At the r²SCAN+rVV10 level, BaCl4 [I41/amd, No. 141] shows a ρ_calc of 3.53 g/cm³, an energy above the lowest-energy combination of other phases of 222 meV atom⁻¹, a cohesive energy of the solid of 3.17 eV/atom and a total density of states (TDOS) at EF of 0.18 per eV per atom. According to r²SCAN, Rb2ZrO3 [Cmc21] has a DOS effective mass of electrons mde of 0.52 mₑ, an electron effective mass in the lightest direction of 0.52 mₑ, a heaviest principal electron mass of 0.53 mₑ, an energy of the next band above the CBM at the same k-point, relative to the CBM of 1.75 eV, a hole density-of-states effective mass of 14.35 mₑ and a lowest hole effective mass in any crystal direction of 18.61 mₑ.